DFT results

| formula | space group | functional | states at the Fermi level per eV per atom of its element (Ba 5d) | states at the Fermi level per eV per atom of its element (Ag 4d) | states at the Fermi level per eV per atom of its element (In 5s) | states at the Fermi level per eV per atom of its element (In 5p) | states at the Fermi level per eV per atom of its element (Bi 6s) | states at the Fermi level per eV per atom of its element (Bi 6p) |
|---|---|---|---|---|---|---|---|---|
| tetragonal intermetallic BaAgInBi2 | I-4m2 | r2SCAN+rVV10 | 0.11 | 0.009 | 0.048 | 0.040 | 0.009 | 0.082 |